crystal & space group & method & result \\
\hline
monoclinic Ag$_{3}$ZnSn & P2$_{1}$/m, no. 11 & DFT-r2SCAN & interband imaginary permittivity ε″ at 0.5 eV 93; interband imaginary permittivity ε″ at 0.75 eV 62; interband imaginary permittivity ε″ at 1 eV 39; interband imaginary permittivity ε″ at 1.25 eV 28; interband imaginary permittivity ε″ at 1.5 eV 20; interband imaginary permittivity ε″ at 2 eV 13 \\
monoclinic Nb$_{2}$RhSi$_{2}$ & C2/m, no. 12 & DFT-r2SCAN & interband imaginary permittivity ε″ at 0.5 eV 57; interband imaginary permittivity ε″ at 0.75 eV 43; interband imaginary permittivity ε″ at 1 eV 39; interband imaginary permittivity ε″ at 1.25 eV 32; interband imaginary permittivity ε″ at 1.5 eV 26; interband imaginary permittivity ε″ at 2 eV 26 \\
rhombohedral Sr$_{3}$Pd$_{7}$Ga$_{2}$ & R$\bar{3}$m, no. 166 & DFT-r2SCAN & interband imaginary permittivity ε″ at 0.5 eV 68; interband imaginary permittivity ε″ at 0.75 eV 49; interband imaginary permittivity ε″ at 1 eV 32; interband imaginary permittivity ε″ at 1.25 eV 23; interband imaginary permittivity ε″ at 1.5 eV 20; interband imaginary permittivity ε″ at 2 eV 18 \\
Rb4AuBr7 & C2/m & r²SCAN+rVV10 & interband imaginary permittivity ε″ at 0.5 eV 0.30; interband imaginary permittivity ε″ at 0.75 eV 0.05; interband imaginary permittivity ε″ at 1 eV 0.02; interband imaginary permittivity ε″ at 1.25 eV 0.03; interband imaginary permittivity ε″ at 1.5 eV 0.27; interband imaginary permittivity ε″ at 2 eV 0.50 \\
monoclinic Ti$_{2}$Mo$_{3}$Si$_{4}$ & P2$_{1}$/c, no. 14 & DFT-r2SCAN & interband imaginary permittivity ε″ at 3 eV 14; interband imaginary permittivity ε″ at 5 eV 10 \\
SrCo2Ga & P63/mmc & DFT-r2SCAN & interband imaginary permittivity ε″ at 0.5 eV 3.8; interband imaginary permittivity ε″ at 0.75 eV 7.4; interband imaginary permittivity ε″ at 1 eV 13; interband imaginary permittivity ε″ at 1.25 eV 21; interband imaginary permittivity ε″ at 1.5 eV 22; interband imaginary permittivity ε″ at 2 eV 10 \\
trigonal LaInGa & P3m1, no. 156 & DFT-r2SCAN & interband imaginary permittivity ε″ at 0.5 eV 14; interband imaginary permittivity ε″ at 0.75 eV 18; interband imaginary permittivity ε″ at 1 eV 23; interband imaginary permittivity ε″ at 1.25 eV 29; interband imaginary permittivity ε″ at 1.5 eV 18; interband imaginary permittivity ε″ at 2 eV 15 \\
tetragonal LaTcSiN & P4/nmm, no. 129 & DFT-r2SCAN & interband imaginary permittivity ε″ at 0.5 eV 7.2; interband imaginary permittivity ε″ at 0.75 eV 14; interband imaginary permittivity ε″ at 1 eV 16; interband imaginary permittivity ε″ at 1.25 eV 11; interband imaginary permittivity ε″ at 1.5 eV 12; interband imaginary permittivity ε″ at 2 eV 12 \\
orthorhombic BaRhAl & Pnma, no. 62 & DFT-r2SCAN & interband imaginary permittivity ε″ at 0.5 eV 50; interband imaginary permittivity ε″ at 0.75 eV 38; interband imaginary permittivity ε″ at 1 eV 28; interband imaginary permittivity ε″ at 1.25 eV 26; interband imaginary permittivity ε″ at 1.5 eV 17; interband imaginary permittivity ε″ at 2 eV 17 \\
La9Co2In3 & P-3m1 & DFT-r2SCAN & interband imaginary permittivity ε″ at 3 eV 12; interband imaginary permittivity ε″ at 5 eV 7.8 \\
cubic HoRh$_{3}$B & Pm$\bar{3}$m, no. 221 & DFT-r2SCAN & interband imaginary permittivity ε″ at 0.5 eV 18; interband imaginary permittivity ε″ at 0.75 eV 13; interband imaginary permittivity ε″ at 1 eV 12; interband imaginary permittivity ε″ at 1.25 eV 17; interband imaginary permittivity ε″ at 1.5 eV 15; interband imaginary permittivity ε″ at 2 eV 27 \\
MgZr2Pd2 & P4/mbm & DFT-r2SCAN & interband imaginary permittivity ε″ at 3 eV 12; interband imaginary permittivity ε″ at 5 eV 8.9 \\
orthorhombic ScCo$_{2}$Al & Pmma, no. 51 & DFT-r2SCAN & interband imaginary permittivity ε″ at 0.5 eV 76; interband imaginary permittivity ε″ at 0.75 eV 59; interband imaginary permittivity ε″ at 1 eV 41; interband imaginary permittivity ε″ at 1.25 eV 29; interband imaginary permittivity ε″ at 1.5 eV 26; interband imaginary permittivity ε″ at 2 eV 23 \\
orthorhombic MgPd$_{5}$Pt$_{2}$ & Pbam, no. 55 & DFT-r2SCAN & interband imaginary permittivity ε″ at 0.5 eV 135; interband imaginary permittivity ε″ at 0.75 eV 73; interband imaginary permittivity ε″ at 1 eV 50; interband imaginary permittivity ε″ at 1.25 eV 37; interband imaginary permittivity ε″ at 1.5 eV 31; interband imaginary permittivity ε″ at 2 eV 20 \\
VPt5Ge & P4/mmm & DFT-r2SCAN & interband imaginary permittivity ε″ at 3 eV 25; interband imaginary permittivity ε″ at 5 eV 7.6 \\
tetragonal Y$_{5}$BiTe$_{4}$ & I4/mmm, no. 139 & r²SCAN+rVV10 & interband imaginary permittivity ε″ at 0.5 eV 13; interband imaginary permittivity ε″ at 0.75 eV 4.0; interband imaginary permittivity ε″ at 1 eV 2.7; interband imaginary permittivity ε″ at 1.25 eV 2.8; interband imaginary permittivity ε″ at 1.5 eV 3.1; interband imaginary permittivity ε″ at 2 eV 3.7 \\
LaPtAuCd2 & I4mm & DFT-r2SCAN & interband imaginary permittivity ε″ at 3 eV 11; interband imaginary permittivity ε″ at 5 eV 6.5 \\
La2Ni4CuP3 & P-4m2 & DFT-r2SCAN & interband imaginary permittivity ε″ at 0.5 eV 62; interband imaginary permittivity ε″ at 0.75 eV 33; interband imaginary permittivity ε″ at 1 eV 21; interband imaginary permittivity ε″ at 1.25 eV 20; interband imaginary permittivity ε″ at 1.5 eV 20; interband imaginary permittivity ε″ at 2 eV 15 \\
monoclinic Sc$_{2}$Hf$_{3}$TiN$_{6}$ & C2/m, no. 12 & DFT-r2SCAN & interband imaginary permittivity ε″ at 0.5 eV 83; interband imaginary permittivity ε″ at 0.75 eV 56; interband imaginary permittivity ε″ at 1 eV 19; interband imaginary permittivity ε″ at 1.25 eV 8.6; interband imaginary permittivity ε″ at 1.5 eV 4.8; interband imaginary permittivity ε″ at 2 eV 2.2 \\
TaIrAl2 & P4/mmm & DFT-r2SCAN & interband imaginary permittivity ε″ at 3 eV 14; interband imaginary permittivity ε″ at 5 eV 9.1 \\
monoclinic Ba$_{3}$Au$_{2}$Sn$_{4}$ & C2/m, no. 12 & DFT-r2SCAN & interband imaginary permittivity ε″ at 0.5 eV 30; interband imaginary permittivity ε″ at 0.75 eV 25; interband imaginary permittivity ε″ at 1 eV 18; interband imaginary permittivity ε″ at 1.25 eV 18; interband imaginary permittivity ε″ at 1.5 eV 18; interband imaginary permittivity ε″ at 2 eV 13 \\
orthorhombic Pd$_{2}$SnSb & Pbcm, no. 57 & DFT-r2SCAN & interband imaginary permittivity ε″ at 0.5 eV 80; interband imaginary permittivity ε″ at 0.75 eV 47; interband imaginary permittivity ε″ at 1 eV 32; interband imaginary permittivity ε″ at 1.25 eV 26; interband imaginary permittivity ε″ at 1.5 eV 22; interband imaginary permittivity ε″ at 2 eV 14 \\
tetragonal Ca$_{2}$AgZn$_{7}$ & P$\bar{4}$m2, no. 115 & DFT-r2SCAN & interband imaginary permittivity ε″ at 3 eV 4.2; interband imaginary permittivity ε″ at 5 eV 4.6 \\
PdTi6N4 & Cmcm & DFT-r2SCAN & interband imaginary permittivity ε″ at 0.5 eV 105; interband imaginary permittivity ε″ at 0.75 eV 57; interband imaginary permittivity ε″ at 1 eV 36; interband imaginary permittivity ε″ at 1.25 eV 30; interband imaginary permittivity ε″ at 1.5 eV 25; interband imaginary permittivity ε″ at 2 eV 17 \\